First-principles data

crystal & method & remark & ΔE of reaction with adsorbates at infinite separation [eV] \\
\hline
the reaction BH3* → BH2* + H* on Mo(110) & RPBE//rev-vdW-DF2 & not checked against measurements & -0.19 \\